DFT results

- Be3MoB2 (#191): a learned potential energy above this crystal of the lowest-lying other polymorph found in a search (ML potential only, both structures optimized) -92 meV per atom